Calculated properties

[r²SCAN] Mg at the Σ3(112)[1-10] symmetric tilt GB in fcc Ir, replacing Ir, 2.76 solute atoms per nm²: shortest Mg-Ir contact = 2.69 angstrom, Bader charge qB of the Mg impurity = 1.64 e, solute-induced expansion normal to the boundary (relative to the clean boundary) = 0.00 angstrom
[r2SCAN+rVV10] clean (111)-oriented Cu2O surface, surface Cu atom (bonded to H and O, and to Si of the adsorbate; 0.6 Å below the adsorbate-free surface's top heavy atom) beside reacted SiH4 (split into SiH3 (on Cu and O) and H (on Cu)), θ = 0.81 nm⁻² (remark: another termination may be more stable; the surface is metastable, as it has a lower form; includes a rearrangement of the slab; other products may be lower): Cu–H bond length = 1.59 angstrom, Cu–O bond length = 1.92 angstrom, bond length between surface Cu and adsorbate Si = 2.52 angstrom
[r2SCAN+rVV10] GeH4* on rutile SnO2(110) fluorinated with 4.7 on-top and 4.7 bridging F per nm², associative (non-dissociative) adsorption at 0.78 nm⁻² (remark: at best metastable, as a reacted form is lower in r2SCAN+rVV10): surface deformation energy = 0.00 eV, adsorbate distortion energy = 0.00 eV, adsorbate-slab interaction energy, excluding deformation energies = -0.22 eV, nonlocal correlation contribution to the adsorption energy (dispersion) = -0.14 eV, ΔE_ZPE on adsorption = 0.03 eV, highest harmonic ν̃ of the adsorbate = 2195 cm⁻¹
[ωB97M-V/SMD//B3LYP-D4] aqueous germanium–hydrogen bond oxidation in the Ge(SiH3)3–H cluster model of SiGe with H2SO5 as the oxidant, concerted oxidation pathway, 3 extra explicit waters, 1 mol L⁻¹ pre-associated etchant (remark: this method missed its lab check; probably too high, as this functional overestimates saddles with a long O-O bond): Gibbs energy of activation Δ‡G from separate reactants (T = 25 °C, making Ge–O and H–O, breaking Ge–H and O–O, transferring 2 H) = 125.6 kJ mol⁻¹
[ωB97M-V/C-PCM//B3LYP-D4] aqueous-phase scission of the silicon–oxygen bond in SiF3-OSi(OH)3 (a molecular model for SiO2) by the F⁻ ion, no additional explicit H2O molecules, 1 mol/L etchant, associative route (remark: this method missed its lab check; rough, as its top isn't a saddle; with so few waters the barrier may be far off): Gibbs energy of activation at 25 °C taken as the largest increase from the reactants or any preceding minimum = 165.8 kJ mol⁻¹, decadic logarithm of the Eyring–Polanyi rate per bond in s⁻¹ at 25 °C with etchant at 1 mol dm⁻³ = -16.2
[HSE06-D3(BJ)//r2SCAN+rVV10] (101) surface of α-cristobalite SiO2 with 4.9 Q³ silanols per nm², reaction O-H* + AsCl3 → O-AsCl2* + HCl (first ligand exchange), cell area 1.63 nm² (remark: not checked against measurements): energy change on reactant adsorption (adsorbed minus separated) = -0.64 eV, reaction energy after byproduct desorption, relative to the separated reactants = 0.05 eV, reaction energy at the best site found, after byproduct desorption and relative to the separated reactants = -0.09 eV, energy of the adsorbed products relative to the separated reactants, prior to desorption = -0.26 eV, energy cost of releasing the product molecule from the surface into the gas phase = 0.31 eV
[r²SCAN] cubic Si [#227], interstitial sulfur atom at a 90° Shockley partial dislocation, Burgers vector 1/6⟨112⟩, line along ⟨110⟩, glide plane (111), core structure: glide set, with the single-period reconstruction, one defect per 15.4 Å of line (remark: this method missed its lab check): defect–dislocation binding energy at EF = EV + 0.08 eV, positive for attraction = 1.67 eV, defect–dislocation binding energy at EF = EV + 0.59 eV, positive for attraction = 1.67 eV
[harmonic transition-state theory on r2SCAN+rVV10//rev-vdW-DF2] reaction RuCp2* → Ru(Cp)* + (Cp)* on Ru(10-15) precovered with 1.8 (Cp) per nm², supercell area of 1.69 nm² (remark: the same calculation in rev-vdW-DF2 missed its lab check on clean surfaces' barriers; an adsorbate's ring lies on the surface, and has nearly left its metal; may be too fast, as any rise to the separated fragments isn't counted): log10 k_fwd (s⁻¹) at 200 °C = 11.1, log10 k_fwd (s⁻¹) at 300 °C = 11.5, log10 k_fwd (s⁻¹) at 400 °C = 11.8
[r²SCAN] monoclinic HfO2 [P21/c], Nb on Hf's site next to a vacancy of Hf, charge -3: QTAIM charge of a single O atom 1.3 Å away from the defect centre = -1.10 e, QTAIM charge of a single O atom 1.4 Å away from the defect centre = -1.10 e, mean QTAIM charge q(O) of 2 atoms 2.5 Å from the centre of the defect = -1.23 e, QTAIM charge of a single O atom 2.7 Å away from the defect centre = -1.36 e, QTAIM charge of a single O atom 2.8 Å away from the defect centre = -1.27 e, QTAIM charge of a single O atom 3.2 Å away from the defect centre = -1.30 e
[r²SCAN] amorphous InZnO_x (In/Zn = 1/3), Zn atom (bonded to 4 O at 1.96 to 2.15 Å), quenched sample no. 5, free of defects (remark: such values missed their lab check; a learned potential made the glass): electric quadrupole interaction constant C_Q(⁶⁷Zn) = 21.6 MHz, asymmetry parameter η of the electric field gradient tensor = 0.57
[PBEsol] α-Al2O3(0001) (hydroxylated, bridging OH: 15.3 nm⁻²), band of the rock of CH3 bonded to N (mixed with the bend of OH bonded to two Al; antisymmetric N-C stretch of CH3 bonded to N; the 2nd highest in wavenumber of 3 such; 2 modes per cell) at the reacting site after the step O-H* + SiMe2(NMe2)2 → O-SiMe2(NMe2)* + HNMe2, 1.4 nm² surface cell (remark: not checked against measurements; the product may have lower forms): out-of-plane IR intensity per cell = 1.9 km/mol
[RPBE on r2SCAN geometries] initially bare monoclinic ZrO2(-111), then modified (O replaced by 2 Cl: 5.3 per nm²), recoil ejection of ZrCl3 from the surface, kick along the outward normal to the group ZrCl3 as a whole, which has 3 Zr-Cl bonds to the surface and whose Zr lies 1.59 Å below the highest atom, 1.33 nm² cell at 0 K (remark: not checked against measurements): energy to remove a neutral ZrCl3 fragment to infinity without any relaxation = 4.97 eV
[LDA] zinc blende ZnO doped with Ga on 8.33% of cation sites, charge-compensated by cation vacancies on 4.17% of cation sites, σ = 0, single SQS configuration, Zn42Ga4O48: a lattice parameter = 4.488 angstrom
[r²SCAN] alpha-SnO [#129], H-F pair (H_i–F_O), charge 0, C2 but nearly C2v symmetry, local vibrational mode: the highest of 3: mode kinetic energy fraction on the defect H = 0.99, angle of the mode eigenvector to the crystallographic c axis at the defect's hydrogen atom = 90 deg
[r2SCAN+rVV10] adsorbate-free Ge-terminated Si(001) surface with 2×1 periodicity, reaction Al (second layer) + Ge (top layer) → Al (top layer) + Ge (second layer) (direct exchange between the top two layers; the two bonded atoms swap places directly, with no adatom or vacancy to help), 2.36 nm² supercell (remark: not checked against measurements; the reference surface relaxed to a lower form): activation energy = 1.20 eV
[r2SCAN+rVV10] a shorted capacitor of polar (Pca21) Hf0.5Zr0.5O2 (001) between Mo(110) electrodes, 8 cation planes thick, ordered alloy, bcc Mo strained to fit the film, abrupt single-domain model, polarization counted from cubic fluorite, polarized from bottom to top, with one added O atom in the top electrode, one per 79 Å², neutral cell, planes counted from the interface that the polarization points away from (remark: not checked against measurements): band shift due to the defect at cation plane 1, relative to EF = -0.01 eV, band shift due to the defect at cation plane 2, relative to EF = 0.00 eV, band shift due to the defect at cation plane 3, relative to EF = 0.01 eV, band shift due to the defect at cation plane 4, relative to EF = 0.02 eV, band shift due to the defect at cation plane 5, relative to EF = 0.02 eV, band shift due to the defect at cation plane 6, relative to EF = 0.01 eV
[r2SCAN ΔSCF on r2SCAN+rVV10 geometries] bare zinc-blende ZnS(110), O atom (bonded to Mo, and to Zn of the surface; one of 2 alike) of intact adsorbed MoO2Cl2, θ = 0.82 nm⁻² (remark: not checked against measurements): initial-state component of the O 1s binding energy shift with respect to O bound to Mo in gaseous MoO2Cl2 = 0.49 eV
[r2SCAN with HSE06 band edges] hafnon (HfSiO4), Pb-on-Si substitution (Pb_Si), each chemical potential set to the energy per atom of the pure element (remark: not converged with the cell's size; not checked against measurements): formation energy (EF = Eg/2) = 9.56 eV, energetically most favorable charge state, Fermi level halfway between VBM and CBM = 0.00 e
[r2SCAN on HSE06 geometries] 4H-SiC [#186], P-Cl pair (P_Si–Cl_C), 4H polytype, charge +1, spin 1/2, on the hexagonal site of C and the hexagonal site of Si, about Cs symmetry, nucleus: C with 4 Si at 1.83 to 1.90 Å, 1.83 Å from the atom with the most spin: Voronoi atomic spin population ρ = 0.026 electrons
[HSE06 on r2SCAN geometries] AlN [P63mc], Ge on Al's site at the threading edge (a-type) dislocation, Burgers vector 1/3⟨11-20⟩, line along [0001], glide plane (1-100), core structure: 4 ring, one defect per 10.0 Å of line (remark: the same calculation in r2SCAN missed its lab check in Si; the clean core has a lower form, which was corrected for; the core shifts or is rebuilt, so it depends on the defects' spacing): defect–dislocation binding energy at EF = EV + 0.5 eV, positive for attraction = 0.29 eV, defect–dislocation binding energy at EF = EV + 3.72 eV, positive for attraction = 2.62 eV
[LDA] bilayer of GaSe-type GaInSe2 (Se-Ga-In-Se from the bottom) in AbbA CbbC stacking, atomic planes listed from the bottom, A/B/C for anions and a/b/c for cations (remark: not checked against measurements): energy referenced to the AbbA BaaB stacking configuration = -2.16 meV per unit cell, vdW gap d_vdW (atomic plane to atomic plane) = 2.928 angstrom, dipole potential step (upper vacuum relative to lower vacuum) = -465.6 mV, in-plane rigid-layer mode frequency = 15.0 cm⁻¹, interlayer breathing mode of rigid layers = 23.2 cm⁻¹
[r2SCAN+rVV10//rev-vdW-DF2] the reaction MoH2Cp2* → MoHCp2* + H* on Mo(110) precovered with 4.6 H per nm², 1.75 nm² cell (remark: the same calculation in rev-vdW-DF2 missed its lab check on clean surfaces' barriers): TS energy shift, covered minus clean surface, gas-referenced = 0.13 eV
[r2SCAN ΔSCF on HSE06 geometries] amorphous InGaZnO4 with an amorphous SiO2 overlayer, Si atom (bonded to 4 O at 1.58 to 1.63 Å; 3.0 Å from the defect's centre; 2.9 Å into the amorphous SiO2 from the interface) at an O vacancy with added F (charge +1; 5.7 Å into the amorphous SiO2 from the interface) in a stack (remark: atoms' shifts narrowly missed their lab check; one small model of the interface; the frozen core made Si's shifts 12% too large in test molecules): Si 2p chemical shift from the average binding energy in the bulk-like region of the amorphous SiO2 in the absence of the defect = -0.04 eV
[RPBE] a single Cu adatom at an A step (with a square microfacet) of Pd(111) (remark: the same calculation in r2SCAN+rVV10 missed its lab check on metal adatoms; the slab's magnetism may be an artefact): adatom adsorption energy at the lower step edge, referenced to the isolated atom (negative if bound) = -3.038 eV